DFT results

monoclinic La<sub>3</sub>YO<sub>6</sub> [No. 8] by HSE => mixing energy relative to Y<sub>2</sub>O<sub>3</sub> and La<sub>2</sub>O<sub>3</sub> in the C2/m structure 20.06 meV atom⁻¹
monoclinic LaY<sub>3</sub>O<sub>6</sub> [No. 8] by r2SCAN+rVV10 => mixing energy relative to Y<sub>2</sub>O<sub>3</sub> and La<sub>2</sub>O<sub>3</sub> in the C2/m structure 19.13 meV atom⁻¹